Calculated properties

Within GGA-PBE, a neutral W antisite on the Mo site (W_Mo) in a sheet of ordered W0.5Mo0.5S2 (36-atom cell, chemical potentials of the pure elements) is found to have a defect formation enthalpy ΔHf of 0.19 eV. A neutral Al antisite on the C site (Al_C) in 211 MAX phase Nb2AlC (-0.75% biaxial strain in the (0001) plane of the ordered structure, 32-atom supercell) was studied in GGA-PBE, where its density of electronic states g(E) within roughly 0.4 eV on either side of the Fermi level equals 0.378 states/eV per atom. a TiNbO4(100) slab in Cmmm, No. 65 (9.9 Å thick film) was studied in vdW-DF, where its density of electronic states g(E) within roughly 0.2 eV on either side of the Fermi level equals 0.411 states/eV per atom. Ga4AlAs2PSb2 in Cm was studied in PET-OMAD-S+D3(BJ) (machine-learned potential), where its Hill-averaged shear modulus GH equals 34.32 GPa, its isotropic Young's modulus in the Voigt–Reuss–Hill (VRH) scheme equals 87.55 GPa, its frequency of the highest optical mode at Γ in the computed cell equals 367.1 cm-1 and its ΔE_mix vs. Cm Ga4AlAs3Sb2 and Cm Ga4AlP3Sb2 equals 2.718 meV per atom.